First-principles data

1. Zr4VGa3 in I4/mcm: r²SCAN net magnetization 0.2 μ_B/atom